formula & space group & functional & indium 5s occupation number per atom & occupied In 5s band centre relative to the VBM [eV] & indium 5p occupation number per atom & antimony 5s occupation number per atom & occupied Sb 5s band centre relative to the VBM [eV] & antimony 5p occupation number per atom \\
\hline
InSb$_{3}$S$_{6}$ & Cmc2$_{1}$, #36 & r²SCAN+rVV10 & 1.0 & -6.59 & 1.5 & 1.9 & -7.88 & 2.3 \\